First-principles data

| formula | functional | remark | activation energy (Ea) relative to the adsorbed reactant state [eV] |
|---|---|---|---|
| *BNB → *BN + *B over Ru(0001) | rev-vdW-DF2 | this method missed its lab check | 1.63 |